formula & space group & functional & formation enthalpy [eV atom⁻¹] \\
\hline
LiSr4CuNi2N4 & Cmmm & DFT (r2SCAN) & -0.59 \\
monoclinic TaPtTe$_3$ & C2/m & r2SCAN+rVV10 & -0.39 \\
monoclinic FeHf$_2$ZrN$_5$ & C2/m & DFT (r2SCAN) & -1.45 \\
triclinic LaAgRuO$_4$ & P$\bar{1}$ & DFT (r2SCAN) & -1.82 \\